Simulation summary

## TbHO in Pnma
r2SCAN results
density: 7.67 g/cm³
energy above competing phases: -32 meV/atom

## CeIr3 in R-3m
PBE results
density: 16.45 g/cm³
energy above competing phases: -14 meV/atom
cohesive energy: 7.20 eV/atom
states at Fermi level: 0.92 per eV per atom

## sodium manganese(III) oxide in Pmmn
r2SCAN results
density: 4.27 g/cm³
energy above competing phases: -64 meV/atom
cohesive energy: 4.57 eV/atom
experiment: density = 4.2 g/cm³ (β)

## Ni2TeO6 in P312
r2SCAN results
density: 6.20 g/cm³
energy above competing phases: 17 meV/atom
cohesive energy: 4.21 eV/atom

## Zr5Pb3 in P63/mcm
r2SCAN results
density: 9.47 g/cm³
energy above competing phases: -15 meV/atom
cohesive energy: 4.99 eV/atom
states at Fermi level: 0.55 per eV per atom

## Li2FeO3 in Fdd2
r2SCAN results
density: 3.90 g/cm³
energy above competing phases: 10 meV/atom
cohesive energy: 4.61 eV/atom

## Fe3VO6 in P1
r2SCAN+U results
density: 4.70 g/cm³
energy above competing phases: 48 meV/atom

## ZnCoO2 in P3m1
r2SCAN+rVV10 results
density: 5.58 g/cm³
energy above competing phases: 81 meV/atom
cohesive energy: 4.47 eV/atom